Computed values

Crystal & Functional & Remark & Lowest hopping diffusion barrier [eV] \\
\hline
single adatom of Cu on Al(111) with one quarter of its top-layer sites taken by Ru & r2SCAN+rVV10 & not checked against measurements; the adatom is metastable, as it's lower once it enters or rearranges the surface; the adatom is partly embedded, or the surface buckles under it; the added element's arrangement is assumed & 0.908 \\